Simulation summary

According to LDA, HfPdAuAl (F-43m) has a density of states within about 0.2 eV of the Fermi energy of 0.434 states/eV per atom and an average Fermi velocity of 6.067 10⁵ m/s. At the LDA level, ordered Sn0.5Ge0.5 (Amm2, no. 38) (-0.5% uniaxial strain along [100]) shows a density of states within about 0.2 eV of the Fermi energy of 0.372 states/eV per atom and a uniaxial stress σ (positive in tension) of -0.584 GPa.